## Sc4Ni2C5 [Pmm2]
r2SCAN results
shear modulus: 108 GPa
Young's modulus: 265 GPa
Poisson ratio: 0.23
density: 4.57 g/cm³
hydrostatic bulk modulus: 161 GPa
universal anisotropy index: 0.25

## Zn$_{4}$Ni$_{2}$La [P4$_{2}$/mnm, #136]
r2SCAN results
states at the Fermi level: 0.45 per eV per atom

## Hg$_{4}$I [C2/m, #12]
r2SCAN+rVV10 results
unscreened plasma energy of free electrons: 3.37 eV
least unscreened plasma energy over polarisations: 2.53 eV
lowest plasmon: 7.25 eV
sunlight absorbed by an opaque piece: 56 %
daylight through a 10 nm film: 31 %
width of hyperbolic range: 0.00 eV

## GeVB$_{2}$O$_{6}$ [R$\bar{3}$, #148]
r2SCAN+U shifted to the HSE06 gap results
refractive index at long wavelengths: 1.84
electronic permittivity: 3.37
refractive index at 589 nm: 1.86
birefringence at long wavelengths: 0.077
birefringence at 589 nm: 0.080
Abbe number: 43